Computed values

compound, space group, system, theory, remark, result
ordered Hf₀.₅Ti₀.₅S₂, Pc, "neutral Ti-on-Hf antisite defect, 24 atoms per supercell", HSE06, -, computed widest gap near the Fermi level 1.293 eV; computed gap between filled and empty levels 1.293 eV
corundum-type gallium oxide, -, "N incorporated on the O sublattice, 16.7% N-doped", AM05, -, net spin moment of the cell 1 μB; largest spin moment on one atom 0.522 μB
Ta₃Nb₂VN₆, P3, "neutral N vacancy (next to 1 Nb, 3 Ta and 1 V), 36-atom host supercell, chemical potentials taken from the elemental phases", PET-OMat-S (machine-learned potential), -, formation energy 2.56 eV
Ag₃Al₄, I4/mmm, "Cd incorporated on the Al sublattice (next to 4 Ag and 8 Al), 1 in every 20 substituted", r²SCAN, -, substitution energy 0.40 eV
HfGeTi₂O₈, P3, "N incorporated on the O sublattice (next to 1 Hf and 1 Ti), 4.17% N-doped", HSE06, -, computed gap between filled and empty levels 2.277 eV; net spin moment of the cell 1 μB; largest spin moment on one atom 0.567 μB
ordered CdS₀.₅Se₀.₅(11-20) surface, P3m1, film thickness 10.5 Å, PBE, doubtful: it includes the strain energy of another functional's geometry, surface energy 0.26 J/m2
K₂Bi₃Pb, R-3m, -, PET-OMat-S (machine-learned potential), -, shear modulus (Hill average) 7.16 GPa; Young's modulus (Hill average) 19.67 GPa; highest zone-centre vibration of the computed cell 94.55 cm⁻¹; Poisson's ratio (Hill average) 0.374; longitudinal speed of sound in a polycrystal 2.278 km/s; transverse speed of sound in a polycrystal 1.023 km/s
SnPtS₄, C2/m, "two-dimensional structure, layer number N = 1", HSE06, -, computed band gap 2.15 eV